Simulation summary

We ran r2SCAN on H in an interstitial position in rutile germania (charge +1, Cs symmetry, local vibrational mode: the 2nd highest of 4, a bend or wag of H across its bond to O) and found that its harmonic wavenumber is 1270 cm-1, its harmonic wavenumber (D in place of the defect's H) is 923 cm-1 and its harmonic wavenumber (¹⁸O in place of ¹⁶O at an O 0.99 Å from the defect's H) is 1268 cm-1.